Computed values

HfTiO4 (hafnium titanium oxide) [Pc], +1.5% uniaxial strain along [001]
functional: r2SCAN
longest Hf–neighbour distance in the first coordination sphere: 2.395 angstrom
mean lateral strain ε_lat: -0.367 %